Computed values

When trigonal Al3OS2Y9 (P-3m1, #164) is calculated with vdW-DF2, the density of states within about 0.4 eV of the Fermi level is 0.727 states/eV per atom. We ran LDA on ScPdAuZn (F-43m) and found that its density of states within about 0.4 eV of the Fermi level is 0.491 states/eV per atom. We ran HSE06 on tetragonal Au2MnNb (P4/mmm, #123) and found that its density of states within about 0.4 eV of the Fermi level is 0.459 states/eV per atom and its largest spin moment on one atom is 4.435 μB. We ran HSE06 on orthorhombic NiPtRuV (Pmmm, #47) and found that its density of states within about 0.4 eV of the Fermi level is 0.658 states/eV per atom.